{"compound": "Sn6B3O9Br2Cl", "space_group": "R3", "method": "r²SCAN", "me* [m₀]": 0.88}